First-principles data

| Formula | Symmetry | Case | Theory | Remark | Result | experimental value |
|---|---|---|---|---|---|---|
| Fe5Co2In12 | P-1 | - | PBE | - | energy of formation 0.2 eV per atom | - |
| YCrSi2O7 | Cmme | - | PBE+U | - | largest spin moment on one atom 2.890 μB | - |
| Tl2CdSnTe4 | I-42m | -0.75% uniaxial strain along [110] | PBE | - | hole mass (harmonic mean over directions) 0.434 m_e; energy relative to the unstrained cell 0.180 meV/atom; uniaxial stress, positive in tension -0.198 GPa | - |
| SnS2 | Ibam | - | rVV10 | - | calculated smallest direct gap 1.579 eV | SnS2 (CdI2 type, P-3m1): smallest direct gap 2.88 eV (single crystal, forbidden direct transitions, optical absorption) |
| 1T-titanium diselenide | - | -0.8% biaxial strain in the (0001) plane | r2SCAN+rVV10 | without LO-TO splitting | top optical phonon 310 cm⁻¹ | - |
| ScInAlGaO6 | R3 | -2.25% biaxial strain in the (0001) plane | PET-OMat-S+D3(BJ) (machine-learned potential) | - | volume 10 Å³ per atom | - |
| Ge5Si3 | Pmm2 | -0.75% uniaxial strain along [100] | GFN1-xTB (tight binding) | - | volume 23 Å³ per atom | - |
| Cd4HgS5 | I-4m2 | - | PBE0 | - | calculated band gap 2.2 eV | - |